First-principles data

Within r2SCAN+SOC, SrLa$_3$Mg$_4$ (space group #139) (remark: doubtful: it includes the strain energy of another functional's geometry) is found to have an energy relative to the P4/mmm order of -2.442 meV/atom.
Within r2SCAN+SOC, Cu$_9$In$_2$Ge (space group #139) (I4/mmm configuration, 67% heteroatomic pairs) (remark: doubtful: it includes the strain energy of another functional's geometry) is found to have an energy relative to the P4/mmm order of 11.08 meV/atom.